At the DD-PBE0 on HSE06 geometries level, Al on Ga's site next to a vacancy of Ga in wurtzite GaN (P63mc) (charge 0, spin 3/2, about Cs symmetry, nucleus: Ga with 4 N at 1.92 to 1.96 Å, 1.92 Å from the atom with the most spin, mean of 2 alike, the lower in isotropic coupling's size of 2 such) (remark: the isotropic part lacks core polarization) shows an isotropic hf interaction constant a of ⁶⁹Ga of -29.3 MHz and a ⁶⁹Ga anisotropic hyperfine parameter b (A∥ = a + 2b) of -0.42 MHz.